Computed values

TiSiC2 [P63mc] by HSEsol -> theoretical energy gap 1.66 eV